DFT results

r²SCAN-D4//ωB97X-D3(BJ) predicts that the gas-phase ion-pair process e⁻ + Al(NH₂)₃ → Al(NH₂)₂⁺ + NH₂⁻ + e⁻ (remark: not checked against measurements) has a thermochemical onset at 0 K of 10.56 eV.
DFT-r2SCAN gives an O atom (bonded to 2 Ga and 2 Zn; 3.89 Å from the defect) at interstitial H (charge +1; as a hydroxyl; nearest metals Ga at 2.4 Å, Zn at 2.4 Å, Zn at 2.4 Å, Zn at 2.7 Å and Zn at 2.9 Å) in non-crystalline Ga-Zn oxide of metal composition Ga:Zn = 1:2 (remark: not checked against measurements; a learned potential made the glass; includes a lasting rearrangement of the glass; without the cell's charged background, about 0.2 eV higher per unit of positive charge; with the core hole its sign may differ) an O 1s binding energy shift in the initial-state approximation, relative to the O mean in the pristine film of 1.01 eV and an initial-state O 1s core-level binding energy shift relative to the same atom in the defect-free structure of 0.51 eV.
transition-state theory on rev-vdW-DF2//r²SCAN+rVV10 gives the reaction Hf(MeCp)2Me(OMe) → C14H19HfO* + H* (by C-H scission; Hf(MeCp)2Me(OMe) = methoxo(methyl)bis(methylcyclopentadienyl)hafnium) on bare Cu(111) surface (1.48 nm² surface unit cell, gas-phase pressure of 10 Pa) (remark: this method missed its lab check on sticking probabilities; assumes that the H is carried off) a base-10 logarithm of the per-site net rate in s⁻¹ at 150 °C, assuming no competing reactions of -7.6, a base-10 logarithm of the per-site net rate in s⁻¹ at 250 °C, assuming no competing reactions of -6.8, a base-10 logarithm of the per-site net rate in s⁻¹ at 350 °C, assuming no competing reactions of -6.2 and a base-10 logarithm of the per-site net rate in s⁻¹ at 450 °C, assuming no competing reactions of -5.8.
DFT-r2SCAN predicts that one N atom replacing one O atom in amorphous In-Zn oxide (In:Zn atomic ratio 1:3) (O site, originally CN = 4 with r(Zn–O) = 1.99, 2.02 Å and r(In–O) = 2.13, 2.30 Å) (remark: a learned potential made the glass; not checked against measurements, and a related check on crystals missed; the RPA puts such levels lower in energy; one site in one model) has an E_c − ε(−/+) of 0.96 eV.
DFT-r2SCAN gives an O atom (bonded to 3 In and 1 Ga; 3.58 Å from the defect) at an O vacancy holding two H (charge +2; as one H on metal and a hydroxyl; the missing O was bonded to 1 In and 2 Ga; nearest metals Ga at 1.7 Å, Ga at 2.2 Å, In at 2.4 Å, In at 3.2 Å and Ga at 3.4 Å) in non-crystalline In-Ga oxide of metal composition In:Ga = 3:1 (remark: such values missed their lab check; a learned potential made the glass; includes a lasting rearrangement of the glass) a ¹⁷O NMR quadrupolar coupling parameter C_Q of 4.95 MHz and an EFG asymmetry parameter η of 0.40.
r²SCAN+rVV10 predicts that Hf₀.₅Zr₀.₅O₂ (polar orthorhombic Pca2₁) doped with La on 12.5% of the cation sublattice and charge-balanced by vacancies on 3.12% of O sites (fully relaxed, single Hf₁₄Zr₁₄La₄O₆₂ SQS) has a ρ of 7.923 g/cm3 and an effective polar-mode frequency of 268 cm^-1.
ωB97M(2) with measured sublimation enthalpies and rev-vdW-DF2's formation energy of the solid predicts that the reaction Ti(CH3)2Cp2(g) + Si2Cl6(g) + 7 H2(g) → TiSi2(s) + 6 C2H4(g) + 6 HCl(g) (remark: the same calculation in ωB97M-V missed its lab check) has a reaction enthalpy ΔH at T = 298 K of 5.25 eV.
harmonic transition-state theory on RPBE//rev-vdW-DF2 gives the reaction SiN(C(CH3)(NCH(CH3)2))(CH(CH3)2)* → iPr-amd* + Si* on Co(0001) (iPr-amd: N,N'-diisopropylacetamidinate) (remark: the barrier may be far too high, as the path may not begin at the reactant's lowest pose) a decadic logarithm of the forward rate coefficient in s⁻¹ at 200 °C of -0.5, a decadic logarithm of the forward rate coefficient in s⁻¹ at 300 °C of 1.7, a decadic logarithm of the forward rate coefficient in s⁻¹ at 400 °C of 3.3 and a 300 °C reverse rate constant per site at unit coverages, log10(k/s⁻¹) of 8.4.
r²SCAN+rVV10 gives the reaction Hf-O + HCl → Hf-Cl + H-O of one molecule with one Hf-O bond in HfO₂ in the amorphous state (at one 2.12 Å bond picked as typical, with the attacked Hf bonded to 6 O, and the leaving O to 4 Hf at angles of 89°, 102° and 137° to the bond, before the molecule comes) (remark: a learned potential made the glass) a net atomic charge on the attacked Hf (Bader) of 2.63 e and a Bader charge of the leaving oxygen of -1.33 e.
PBE0-D3(BJ) gives gaseous Ir(hfac)(cod) (cod: 1,5-cyclooctadiene, hfac: hexafluoroacetylacetonato) an electric dipole moment of 2.40 D, a HOMO energy, E_HOMO of -6.27 eV, a theoretical HOMO–LUMO gap of 3.55 eV, a zero-point energy (ZPE) of 661.4 kJ/mol, a standard molar entropy at 298 K of 609 J/(mol K) and a harmonic ν̃ of the most intense IR band of 1239 cm^-1.
r²SCAN+rVV10 on rescaled rev-vdW-DF2 geometries gives Ag_Al in IrAl(110) (top surface layer, Al/Ir-terminated) (remark: the same calculation in rev-vdW-DF2 missed its lab check on pure metals) a ΔE_sub (Ag from Ag(s), Al to Al(s)) of 2.43 eV and an E_seg (vs. equivalent site 4.4 Å deep, negative when this site is preferred) of -1.27 eV.
DFT-r2SCAN gives the L12 Al3Sc(111) / 3 atomic planes of Ta-terminated rock-salt TaN(111) / L12 Al3Sc(111) junction (layers given from bottom to top, coincidence supercell of 4:13:4 surface cells, strain ≤ 2.1%, close-packed directions rotated by 14° then 14° from one crystal to the next, both leads in the same orientation) (remark: this method missed its lab check; an idealized interface) an adhesion work between TaN and the top Al₃Sc of 3.53 J/m².